transition-state theory on optB88-vdW//r2SCAN+rVV10 run on methylated amorphous SiO2 (a model of SiOCH), with 2.8 Si-CH3 and 1.4 OH per nm², carrying the product of O-H* + CoCp(CO)2 → O-Co(CO)2* + CpH, reaction Co(CO)2* + H2 → CoH(CO)2* + H* (with that H on an atom that held the fragment), lateral cell area 1.45 nm², under 10 Pa of gas (remark: not checked against measurements; a structure isn't fully relaxed; one patch of a glass that a learned potential made; the product can fall back, so it assumes a further step that takes 1 s; the slab may have a lower form; with estimated vibrations) finished: log₁₀ of the net reaction rate per surface site (s⁻¹) at 150 °C, side reactions ignored = -10.5, log₁₀ of the net reaction rate per surface site (s⁻¹) at 250 °C, side reactions ignored = -10.6, log₁₀ of the net reaction rate per surface site (s⁻¹) at 350 °C, side reactions ignored = -10.7, log₁₀ of the net reaction rate per surface site (s⁻¹) at 450 °C, side reactions ignored = -10.8
RPBE//r2SCAN+rVV10 run on clean (100)-oriented TiN surface, reaction AlH3(NMe3) → AlH3* + NMe3* (AlH3(NMe3) = trihydrido(trimethylamine)aluminium), 1.16 nm² periodic slab model (remark: r2SCAN+rVV10 missed its lab check on barriers; a lower path may exist; its electronic state is in doubt; the saddle may be that of another motion) finished: E_TS − E_IS, with the adsorbed state as initial state (IS) = 0.46 eV, E_TS − E(separated reactants) = -0.41 eV